First-principles data

## Ir4CuGa3 (Fmmm)
HISS results
calculated band gap: 0.00 eV

## Nb2CuAl3 (P63/mmc)
PBEsol+DMFT results
calculated band gap: 0.00 eV

## Ta4Pt5Zn(101) surface (P4/mmm), d_slab = 8.3 Å
HSE06 results
calculated band gap: 0.00 eV

## AuCuSn2(11-20) surface (R-3), d_slab = 3.7 Å
r2SCAN+SOC results
calculated band gap: 0.00 eV